Computed values

Crystal & Symmetry & System & Method & Remark & Result \\
\hline
trigonal Au$_3$Sb$_4$Sn$_2$ & P$\bar{3}$m1, no. 164 & - & PBEsol & without LO-TO splitting & ω$_{max}$(Γ) 124 cm-1 \\
Sb$_2$Se$_3$ & - & ultrathin sheet & PET-OMAD-S (machine-learned potential) & - & mean 2D Young's modulus 45.07 N/m \\